Calculations on C4Te6 in P21/c (at 2 GPa) with r2SCAN0 (remark: doubtful) yield a calculated electronic band gap of 1.40 eV.
With PET-OMat-S (machine-learned potential), we obtain for Fe5Ge in P-3m1 a Voigt–Reuss–Hill shear modulus of 65.51 GPa, a Hill Young's modulus EH of 169.8 GPa, a c11 of 269.5 GPa, a c12 of 95.58 GPa, a c13 of 61.67 GPa and a c33 of 276.0 GPa.
With r2SCAN+D3(BJ), we obtain for C2H8N4O3 in P21/c (remark: doubtful) an electron band mass of 3.33 mₑ.
Calculations on Co3Ni in P-6m2 (pressure: 4 GPa) with EAM (force field) yield an atomic volume of 10.8 Å^3/atom.
With HSE, we obtain for Ag3TiF7 in R3m (remark: doubtful) a mh* (harmonic average over directions) of 3.339 mₑ.
With GGA-PBEsol, we obtain for CdBe4S2Se3 in Imm2 an atomic volume of 17.6 Å^3/atom.
With PBEsol0, we obtain for Sc2Al2GaN5 in R-3m a calculated direct gap Eg,dir of 4.159 eV, a Voigt–Reuss–Hill shear modulus of 162.3 GPa, a Hill Young's modulus EH of 401.4 GPa, a c11 of 518.5 GPa, a c12 of 145.2 GPa and a c13 of 100.8 GPa.
With GGA-PBEsol, we obtain for Cr3AgSe8 in C2/m (FM state) a near-Fermi-level density of states (DOS, window half-width ≈ 0.4 eV) of 0.418 states/eV per atom, a spin polarisation near the Fermi level of 37.82 % and a highest spin moment of any atom of 2.762 Bohr magnetons.
With GGA-PBEsol, we obtain for a sheet of HfSSe (on the lattice of TaSSe) an IP of 5.82 eV.
With GGA-PBEsol, we obtain for CuNi4In in P-6m2 an atomic volume of 12.2 Å^3/atom.
With r²SCAN, we obtain for Y4P3Bi in Cmmm a density of 5.477 g/cm3, a mean NN distance of 2.870 angstrom, a cell length a of 8.298 angstrom, a lattice parameter b of 11.69 angstrom, a c of 4.109 angstrom and a mean distance between the phosphorus site and the 6 closest atoms of 2.888 angstrom.
Calculations on Ba4WSnO8 in P4/mmm with r²SCAN yield a near-Fermi-level density of states (DOS, window half-width ≈ 0.4 eV) of 0.211 states/eV per atom.
With r²SCAN, we obtain for Ba5Mg in P4/mmm an atomic volume of 59.0 Å^3/atom.
Calculations on C22H12N2O2S in P-1 with DSH yield a calculated electronic band gap of 2.58 eV.
With WC, we obtain for HfTiSb in P-62m a calculated electronic band gap of 0.00 eV.
Calculations on Sn6BiAs in R3m with PET-OMat-S (machine-learned potential) yield a ΔEf of 0.05 eV per atom.
With mBEEF, we obtain for D019 Fe3Ge in P63/mmc (+−+− spin arrangement) (remark: doubtful) a total energy with respect to the ferromagnetically initialised state of 206.9 meV per Fe atom.
Calculations on Cu2CdO4 in I41/a ((001)-plane biaxial strain: -1.5%) with HSE yield a cell length a of 5.612 angstrom, a c of 9.394 angstrom, a density of 6.812 g/cm3, a mean NN distance of 1.901 angstrom, a shortest Cu–X distance (X in the first shell) of 1.819 angstrom and a longest Cu bond length in the first coordination shell of 1.825 angstrom.
With PET-OMat-S (machine-learned potential), we obtain for WCo2Ni2Al5 in R3m a c44 of 59.42 GPa, a VRH Poisson's ratio of 0.343, a longitudinal sound speed in the polycrystalline material of 5.717 km s⁻¹, a transverse wave speed cT in a polycrystalline solid of 2.797 km s⁻¹ and a Debye temperature from elastic wave velocities of 401.2 K.
Calculations on BiSbSe2Te in P3m1 (lattice parameters set to InSbSe2Te values) with r2SCAN+D3(BJ) yield a c33 of 79.54 GPa, a c44 of 19.74 GPa and a VRH Poisson's ratio of 0.319.
With TASK, we obtain for LaYbH2O4 in Pm (-2.4% biaxial strain in the (100) plane) (remark: 4f levels left out) a calculated electronic band gap of 5.83 eV.
With HSE, we obtain for WCo3Si5 in I-4m2 ((001)-plane biaxial strain: +1.6%) a near-Fermi-level density of states (DOS, window half-width ≈ 0.2 eV) of 0.213 states/eV per atom, an energy difference ΔE with respect to the unstrained lattice of 6.435 meV atom⁻¹ and a mean biaxial stress (tension positive) of 4.216 GPa.
With GGA-PBEsol, we obtain for MgCdSe2 in I-42d an incompressibility of 50 GPa.
Calculations on Ti3RuCoCu in P4mm with GGA-PBEsol yield an atomic volume of 13.6 Å^3/atom.